Crystal; System; Theory; Remark; Result
unsupported w-AlN(0001) film (P6_3mc, 5 cation layers); bare, faces named by its polarization as cut; HSE06 on r²SCAN+rVV10 geometries; "not checked against measurements; the film left that phase as it relaxed, and what it became depends on the search; the k-mesh can miss a band edge"; "IP of the P+ surface 5.88 eV; IP on the negative side of the polarization 5.93 eV; depth of the conduction band minimum below the vacuum level of the positive polar face 1.04 eV; electron affinity (negative polarization face) 1.08 eV; calculated bandgap (counting any surface states) 4.8 eV"
antipolar o-HfO₂ (100) film (Pbca, freestanding, 6 cation layers thick); indexed to lattice parameters 10.0, 5.2 and 5.0 Å, clean slab with relaxed in-plane lattice vectors, areas of the bulk-truncated slab; r²SCAN+rVV10; "not checked against measurements; the k-mesh can miss a band edge"; "IP (average of both sides) 7.49 eV; mean electron affinity of the two faces 3.20 eV; calculated bandgap (counting any surface states) 4.3 eV"
antipolar o-Hf₀.₅Zr₀.₅O₂ (100) film (Pbca, freestanding, 6 cation layers thick); Miller indices referred to a 10.0 × 5.2 × 5.1 Å cell, alternating Hf and Zr planes, clean surface; r²SCAN+rVV10; "the same calculation in HSE06 missed its lab check; the k-mesh can miss a band edge"; average bulk-referenced IP of the two surfaces 7.84 eV
β-Ga₂O₃(100) slab in vacuum (6 cation layers, bulk space group C2/m); Miller indices referred to a 12.2 × 3.0 × 5.8 Å cell, 2×1 surface cell, 4 H₂O adsorbed per 35 Å² cell on each surface; r²SCAN+rVV10; "not checked against measurements; some molecules are loosely bound and turn easily; sensitive to the arrangement of H; the k-mesh can miss a band edge"; "IP (average of both sides) 6.72 eV; mean electron affinity of the two faces 3.58 eV; calculated bandgap (counting any surface states) 3.1 eV"
a free-standing (111) film of 5 cation layers cut from polar orthorhombic (Pca21) ZrO2; polar axis c, with 1 × (O replaced by 2 F) on each face per 46 Å² cell; r²SCAN+rVV10; "not checked against measurements; it may have no barrier to the lower form; only metastable; the k-mesh can miss a band edge"; "IP of the P+ surface 6.88 eV; IP on the negative side of the polarization 8.13 eV; depth of the conduction band minimum below the vacuum level of the positive polar face 3.39 eV; electron affinity (negative polarization face) 4.65 eV; calculated bandgap (counting any surface states) 3.5 eV"
unsupported (001) thin film of I41/amd anatase TiO₂ with a thickness of 6 metal-atom layers; before adsorption; HSE06 on r²SCAN+rVV10 geometries; "not checked against measurements; the k-mesh can miss a band edge"; "IP (average of both sides) 7.49 eV; mean electron affinity of the two faces 4.17 eV; calculated bandgap (counting any surface states) 3.3 eV"
freestanding (110)-oriented film of rocksalt MgO (Fm-3m, 9 cation layers thick); before adsorption; r²SCAN+rVV10; "the same calculation in HSE06 missed its lab check; the k-mesh can miss a band edge"; average bulk-referenced IP of the two surfaces 5.80 eV
a free-standing (01-12) film of 8 cation layers cut from α (corundum, R-3c) Al2O3; indexed on a 4.8 × 4.8 × 13.0 Å cell, in-plane lattice relaxed, with areas as cut, bare; one-shot HSE06 on r²SCAN+rVV10 orbitals and geometries; "this method missed its lab check; the k-mesh can miss a band edge"; average bulk-referenced IP of the two surfaces 8.09 eV